At the DFT (PBEsol) level, rock salt Al0.67Sc0.33N with Mg on 6.25% of the cation sites and compensating vacancies on 2.08% of the N sites (stress-free, one quasi-random Al29Sc16Mg3N47 cell) (remark: the same calculation in r2SCAN+rVV10 missed its lab check) shows an energy above the wurtzite phase of -8.7 meV per formula unit.

At the DFT (PBEsol) level, rs-Ga0.75Sc0.25N with 16.7 cation% In (zero stress, one Ga28Sc12In8N48 special quasirandom structure (SQS)) (remark: the same calculation in r2SCAN+rVV10 missed its lab check) shows an energy above the wurtzite phase of 405.0 meV per formula unit.

According to DFT-LDA, rock salt ZnO with Li on 8.33% of the cation sites and In on 8.33% of the cation sites (stress-free, one quasi-random Zn40Li4In4O48 cell) (remark: the same calculation in r2SCAN+rVV10 missed its lab check) has an energy above the wurtzite phase of 120.4 meV per formula unit.

According to r2SCAN+rVV10, (Ca, Ta) co-doped layered hexagonal AlN with 33.3% Ca and 16.7% Ta on the cation sites, layers held flat (zero stress, one Al24Ca16Ta8N48 special quasirandom structure (SQS)) (remark: not checked against measurements) has an energy above the wurtzite phase of 80.8 meV per formula unit.